First-principles data

The reaction CCTBA → CO* + C11H10Co2O5* (dissociative adsorption) on clean Al(111) (1.10 nm² slab cell) was studied in r²SCAN+rVV10, where its TS bond length of the Co–C bond that is cleaved equals 3.02 Å and its lower bound on the imaginary vibrational wavenumber of the transition state equals 57 cm^-1.